First-principles data

La2Zn3Ge6 in Cmcm; r2SCAN; free-carrier plasma frequency: 2.39 eV; root-mean-square Fermi velocity: 4.20 ×10⁵ m/s; resistivity–mean free path product (ρλ): 42.8 ×10⁻¹⁶ Ω m²; smallest intraband plasma frequency: 1.35 eV; max. plasma freq.: 2.84 eV; ρλ along the most favorable axis: 33.0 ×10⁻¹⁶ Ω m²
Sr2Al3Si (strontium aluminum silicide) in Pmm2; r2SCAN; reflectance at a wavelength of 450 nm: 41 %; reflectance at a wavelength of 550 nm: 46 %; reflectance at a wavelength of 633 nm: 45 %; reflectance at a wavelength of 650 nm: 43 %